r2SCAN meta-GGA predicts that rhombohedral Sn2Ag2Sr2Ba (space group R-3m, no. 166) has a heat of formation of -0.55 eV atom⁻¹.
r2SCAN meta-GGA gives triclinic Zr9LaO20 (space group P1, no. 1) a heat of formation of -3.61 eV atom⁻¹.